{"formula": "ScTi4S8 (scandium titanium sulfide)", "sg": "R-3m", "xc": "r2SCAN", "shear elastic modulus [GPa]": 49.3, "Young's modulus of elasticity [GPa]": 120, "Poisson ratio": 0.21, "mass density [g/cm3]": 3.32, "bulk modulus of elasticity [GPa]": 67.8, "universal anisotropy index A^U": 0.52}
{"formula": "ScAuSb2 (scandium gold antimonide)", "sg": "P4/nmm", "xc": "r2SCAN", "shear elastic modulus [GPa]": 20.3, "Young's modulus of elasticity [GPa]": 56.1, "Poisson ratio": 0.38, "mass density [g/cm3]": 8.96, "bulk modulus of elasticity [GPa]": 78.4, "universal anisotropy index A^U": 0.39}